Compound; Symmetry; System; experiment; Method; Remark; Result
La2PtSn3; Imm2; -; -; r2SCAN meta-GGA; -; D(E) averaged from about 0.2 eV below to about 0.2 eV above EF 0.489 states/eV per atom
Mn₂Co₃In; Cmmm, No. 65; -; -; PET-OMat-S (machine-learned potential); -; "polycrystalline shear modulus in the Voigt-Reuss-Hill approximation 79.95 GPa; aggregate Young's modulus Y (VRH) 204.6 GPa; Poisson's ratio from the Hill-averaged bulk and shear moduli 0.279; aggregate compressional wave velocity VP 5.463 km s⁻¹; shear sound speed (polycrystalline) 3.023 km s⁻¹; elastic Debye temperature θD 429.8 K"
In2Ga3Sb5; I-4m2; -; -; HSE06 hybrid DFT; -; CBM effective mass 0.02 m_e
rocksalt lead selenide; Fm3̄m, No. 225; biaxially strained by -1.2% in the (110) plane; unstrained PbSe (Fm-3m): zone-centre TO phonon = 5.4 meV (far-infrared reflection); DFT-LDA; without LO-TO splitting; ω_max(Γ) 72 cm⁻¹
NiTa; P4/nmm, No. 129; -; -; DFT-LDA; -; E_f -0.25 eV per atom
cubic hafnium(IV) nitride; -; +3% strain along the [110] axis, no transverse cell relaxation; -; GGA-PBEsol; doubtful; "ε∞ (isotropic average) 11.52; isotropically averaged refractive index n(λ → ∞) 3.395"
SrCuSi; P4/nmm, No. 129; lattice fixed to that of SrIrSi; -; r2SCAN meta-GGA; -; "average nearest-neighbor distance 2.656 Å; average Cu-site bond length (4 nearest neighbors) 2.389 Å"
Al₄AsSb₃; Amm2, No. 38; pressurized to 3 GPa; -; DD-RSH-CAM; -; calculated minimum direct band gap 1.129 eV
Cu2CdCl4; P-42m; -; -; r2SCAN meta-GGA; -; "density ρ 3.865 g/cm³; average nearest-neighbor distance 2.346 Å; length of lattice vector a 5.378 Å; unit-cell edge length c 5.665 Å; average Cd-site bond length (4 nearest neighbors) 2.494 Å"
Ga2Al4N3As3; Cm; +1.6% uniaxial strain along [100], other dimensions held; -; GGA-PBEsol; without LO-TO splitting; ω_max(Γ) 662 cm⁻¹
Al₄HfTiO₁₀; Amm2, No. 38; -; -; HSE06 hybrid DFT; -; incompressibility 190 GPa
Ag₂POF₅; Imm2, No. 44; lattice fixed to that of Ag₂AsOF₅; -; r2SCAN+D3(BJ); -; calculated energy gap 2.38 eV